We ran MACE-MPA-0 (machine-learned potential) on Cu3 Mg2 Si1 (R-3m) and found that its frequency of the lowest Γ-point optical mode (negative values denote imaginary frequencies) is 96.23 cm^-1.
We ran r2SCAN on ordered Mg0.25Zn0.75S (P-43m) and found that its cell volume per atom is 20 Å³ per atom.
We ran HSE06 on Mg2AsP7 (P1) (+2% biaxial strain in the (001) plane) and found that its calculated E_gap is 1.1 eV.
We ran PBEsol on ullmannite-type IrBiS and found that its highest Γ-point phonon frequency of the simulation cell is 329.8 cm^-1.